First-principles data

LiZnPSe4 (space group I-4) by EV93 → electron effective mass m* 1.26 m₀
Ir2SbAsSe2 (space group P2_1), -2.25% [001] uniaxial strain, lateral dimensions fixed by r²SCAN → calculated min. direct gap 1.682 eV
Ag5AuCu2 (space group I4/mmm) by MACE-MPA-0 (machine-learned potential) → K_0 96 GPa
Lu3N2 (space group P-3m1), lattice parameters set to Sc3N2 values by r²SCAN → ρ(300 K) 16.5 uOhm cm